DFT results

transition-state theory on r2SCAN+rVV10 gives one Br atom on a free-standing trigonal-prismatic (1H) MoS2 monolayer with one missing S in each face at the closest possible spacing (remark: not checked against measurements; bonds of the sheet break open; new bonds form within the sheet; the atom probably desorbs more easily than it passes; rough, by a factor of ten or more; no tunnelling) a base-10 logarithm of the through-sheet barrier-crossing rate in s⁻¹ (from the landing position, 25 °C) of -54.7, a log10 of the prefactor for crossing the barrier through the sheet in s⁻¹, from where it lands, 25 °C of 12.4, a base-10 logarithm of the through-sheet barrier-crossing rate in s⁻¹ (from the landing position, 400 °C) of -17.3 and a log10 of the prefactor for crossing the barrier through the sheet in s⁻¹, from where it lands, 400 °C of 12.4.
transition-state theory on rev-vdW-DF2 on r2SCAN+rVV10 geometries gives a defect-free freestanding 1H-WSe2 monolayer with one F atom on it (remark: not checked against measurements; the atom probably desorbs more easily than it passes; rough, by a factor of ten or more; no tunnelling) a base-10 logarithm of the through-sheet barrier-crossing rate in s⁻¹ (from the landing position, 25 °C) of -39.5 and a base-10 logarithm of the through-sheet barrier-crossing rate in s⁻¹ (from the landing position, 400 °C) of -11.0.